AlIn2N3 (Cmc21) was studied in Boltzmann equation in the hybrid HSE06, where its HSE06 BTE fraction of phonon thermal conductivity arising from intermode tunneling at 300 K equals 0.16 %, its ratio of κL along the most conductive direction to that along the least conductive at 300 K (Boltzmann transport, HSE06) equals 1.18, its lowest principal lattice thermal conductivity (LTC) at 300 K from an HSE06 phonon BTE calculation equals 47.70 W/m·K, its mean relative phonon linewidth at 300 K (BTE, HSE06) equals 0.36 %, its direction-averaged lattice thermal conductivity κ_lat at 300 K from the HSE06 phonon BTE equals 52.79 W/m·K and its directionally averaged HSE06 κL at 300 K with 20 nm grains equals 5.9 W/m·K.

Within an optimally tuned hybrid with spin-orbit coupling, MgHgTe2 (I-42d) is found to have a computed Eg of 1.7 eV.

Within strained cells' stresses (r²SCAN), Se8S (P1) (temperature: 600, bands: hse06, carriers: holes, doping: 19) is found to have an input longitudinal modulus for the AMSET calculation of 23 GPa.

Within r²SCAN+rVV10, Bi2NbRb7Sb2 (P21) is found to have a magnetization M of 0.0 μB/atom.

Within HSE06, WTiC2 (R-3m) is found to have a computed Eg of 0.0 eV.

Within r²SCAN+rVV10, the (-111) surface of LiAlGe6 (P-1) is found to have a γ_surf of 1.1 J/m².

Within PBEsol, K2C8(BH4) (R3m) is found to have an elastic shear modulus of 48 GPa and a tensile modulus of 117 GPa.

Within r2SCAN, PbCs2Ge (P-42c) is found to have a density of 4.92 g/cc, an energy relative to competing phases of 10 meV per atom and a cohesive energy per atom of 2.37 eV/atom.